Simulation summary

At the HSE06 level, Hg2Zn3Se3Te2 (Cm) shows a calculated VBM–CBM gap of 0.8 eV.